First-principles data

According to ensemble Monte Carlo (on r2SCAN's valleys corrected by HSE06), chalcopyrite GaCuS₂ has a 600 K electron v_avg from x = 0 to 50 nm under an applied field of 100 kV/cm of 1.84 10⁷ cm/s and a drift velocity of electrons at 600 K in an electric field of 100 kV/cm of 0.79 10⁷ cm/s. According to ensemble Monte Carlo (on r2SCAN's valleys corrected by HSE06), Li2HgGeO4 in Pmn21 (bands: hse06, direction: fastest, kelvin: 600, field: 100, length: 50) has a 600 K electron v_avg from x = 0 to 50 nm under an applied field of 100 kV/cm of 0.48 10⁷ cm/s and a Monte Carlo electron mobility along the field at 600 K of 53 cm²/(V s). According to ensemble Monte Carlo (on r2SCAN's valleys corrected by HSE06), Li₂Rb₂GeO₄ in No. 2 has a 600 K electron v_avg from x = 0 to 50 nm under an applied field of 100 kV/cm of 0.17 10⁷ cm/s and a drift velocity of electrons at 600 K in an electric field of 100 kV/cm of 0.17 10⁷ cm/s.